Mg3MnO4(100) [I4/mmm, no. 139], thickness t = 10.6 Å
functional: PBEsol
remark: not the ground state
calculated bandgap energy: 0.00 eV